Compound & Case & Method & Remark & Result \\
\hline
a-MoO$_{3}$ with 4.1 OH/nm² (Mo native oxide model) & reaction Ru(tmm)(CO)3 → Ru(tmm)(CO)2* + CO (Ru(tmm)(CO)3 = tricarbonyl(trimethylenemethane)ruthenium) at a full inhibitor layer of aniline (bound by aniline + OH* → C6H6N* + H2O; 2.7 per nm²), 1.46 nm² cell & r2SCAN+rVV10 & not checked against measurements; from a constrained structure, not a true saddle; one patch of a glass that a learned potential made & saddle-point energy relative to the isolated reactants 1.08 eV; activation barrier relative to the adsorbed state 1.86 eV; inhibitor-induced shift in transition-state energy (inhibited minus uninhibited surface, each at its best site) 0.29 eV \\
amorphous SiO$_{2}$ with 4.1×10¹⁴ OH/cm² & reaction O-H* + NiCp2 → O-Ni(C5H5)* + CpH (NiCp2 = bis(cyclopentadienyl)nickel), 1.45 nm² cell & optB88-vdW//r2SCAN+rVV10 & r2SCAN+rVV10 missed its lab check on barriers; one patch of a glass that a learned potential made; the reference surface relaxed to a lower form; the slab has a lower form & saddle-point energy relative to the isolated reactants 0.00 eV \\
amorphous HfO2 with 6.7 OH per nm² & reaction [C3H3N2]H* + Hf(NMe2)4 → [C3H3N2]Hf(NMe2)3* + HNMe2 (Hf(NMe2)4 = tetrakis(dimethylamido)hafnium) at a full inhibitor layer of imidazole (bound by imidazole + OH* → C3H3N2* + H2O; 3.3 per nm²), less one molecule per cell,, 1.19 nm² cell & HSE06-D3(BJ)//r2SCAN+rVV10 & not checked against measurements; an unconfirmed saddle; one patch of a glass that a learned potential made; other bonds change too & saddle-point energy relative to the isolated reactants -1.19 eV; activation barrier relative to the adsorbed state 0.29 eV \\
clean TiN(100) & reaction ZrCp(NMe2)3 → Zr(C5H5)(NMe2)2* + NMe2* (ZrCp(NMe2)3 = (cyclopentadienyl)tris(dimethylamido)zirconium) at a full inhibitor layer of butanethiol (bound by BuSH → C4H9S* + ½ H2; 5.6 per nm²), 1.78 nm² cell & rev-vdW-DF2//r2SCAN+rVV10 & not checked against measurements; a surface atom is drawn up, over an unknown barrier; from a constrained structure, not a true saddle; its electronic state is in doubt; the inhibitors move aside, over an unknown barrier; the reference layer relaxed to a lower form & saddle-point energy relative to the isolated reactants 5.97 eV; activation barrier relative to the adsorbed state 6.45 eV; inhibitor-induced shift in transition-state energy (inhibited minus uninhibited surface, each at its best site) 7.10 eV \\
bare tungsten(110) & reaction Zr(NMe2)4 → Zr(NMe2)3* + NMe2* (Zr(NMe2)4 = tetrakis(dimethylamido)zirconium) at a full inhibitor layer of aniline (bound by aniline → C6H6N* + ½ H2; 2.7 per nm²), 1.48 nm² cell & r2SCAN+rVV10 & not checked against measurements; an unconfirmed saddle & saddle-point energy relative to the isolated reactants 1.06 eV; activation barrier relative to the adsorbed state 2.08 eV; inhibitor-induced shift in transition-state energy (inhibited minus uninhibited surface, each at its best site) 4.78 eV \\
wurtzite ZnO(0001) surface hydroxylated with 5.6 OH/nm² at bridging sites & reaction O-H* + Hf(NEtMe)4 → O-Hf(NEtMe)3* + HNEtMe (Hf(NEtMe)4 = tetrakis(ethylmethylamido)hafnium), 1.08 nm² cell & HSE06-D3(BJ)//r2SCAN+rVV10 & r2SCAN+rVV10 missed its lab check on barriers; crowded by its periodic images; other bonds change too; the polar slab has an unscreened field & saddle-point energy relative to the isolated reactants -2.72 eV \\
bare Cu(111) & reaction AlH3(NMe3) → AlH3* + NMe3* (AlH3(NMe3) = trihydrido(trimethylamine)aluminium) at a full inhibitor layer of aniline (bound by aniline → C6H6N* + ½ H2; 5.4 per nm²), 1.48 nm² cell & rev-vdW-DF2//r2SCAN+rVV10 & not checked against measurements; a surface atom is drawn up, over an unknown barrier; an inhibitor lifts off the surface, over an unknown barrier; from a constrained structure, not a true saddle; includes a rearrangement of the surface; other bonds change too & saddle-point energy relative to the isolated reactants 1.94 eV; activation barrier relative to the adsorbed state 2.25 eV; inhibitor-induced shift in transition-state energy (inhibited minus uninhibited surface, each at its best site) 2.71 eV \\
bare ruthenium(0001) & reaction [C4H9Si]H* + Ru(EtCp)2 → [C4H9Si]Ru(EtCp)* + EtCpH (Ru(EtCp)2 = bis(ethylcyclopentadienyl)ruthenium) at a full inhibitor layer of butylsilane (bound by SiH3(nBu) → SiC4H10* + H2; 6.3 per nm²), less one molecule per cell,, 1.57 nm² cell & r2SCAN+rVV10 & not checked against measurements; from a constrained structure, not a true saddle; the reference layer relaxed to a lower form & saddle-point energy relative to the isolated reactants 8.10 eV; activation barrier relative to the adsorbed state 8.74 eV \\
hydroxylated hexagonal La2O3(0001), with 10.0 OH per nm² & reaction Ru(tmm)(CO)3 → Ru(tmm)(CO)2* + CO (Ru(tmm)(CO)3 = tricarbonyl(trimethylenemethane)ruthenium), 1.20 nm² cell & rev-vdW-DF2//r2SCAN+rVV10 & r2SCAN+rVV10 missed its lab check on barriers; a lower path may exist; other bonds change too; the slab has a lower form; the surface has many forms, and lower ones may exist & saddle-point energy relative to the isolated reactants 1.01 eV \\
amorphous Al$_{2}$O$_{3}$ with 7.2×10¹⁴ OH/cm² & reaction [C7H5O2]* + MoCl5 → Cl* + [C7H5O2]MoCl4* at a full inhibitor layer of benzoic acid (bound by PhCOOH + OH* → C7H5O2* + H2O; 4.5 per nm²), 1.11 nm² cell & optB88-vdW//r2SCAN+rVV10 & not checked against measurements; from a constrained structure, not a true saddle; one patch of a glass that a learned potential made; the slab has a lower form & saddle-point energy relative to the isolated reactants 3.21 eV; activation barrier relative to the adsorbed state 3.89 eV \\
bare molybdenum(110) & reaction [C2H5S]* + Mo(CO)6 → [C2H5S]Mo(CO)5* + CO at a full inhibitor layer of diethyl sulfide (bound by Et2S → C2H5S* + C2H5*; 2.6 per nm²), 1.54 nm² cell & optB88-vdW//r2SCAN+rVV10 & not checked against measurements; from a constrained structure, not a true saddle & saddle-point energy relative to the isolated reactants 0.55 eV; activation barrier relative to the adsorbed state 1.21 eV \\